Simulation summary

With r2SCAN+rVV10, we obtain for Hg11MoTe4S8 (space group P1) a V/N of 28.2 A^3/atom.